Computed values

orthorhombic CNZr₄ in Cmmm, -1% equibiaxial strain in (010) by TPSS -> calculated band gap 0.00 eV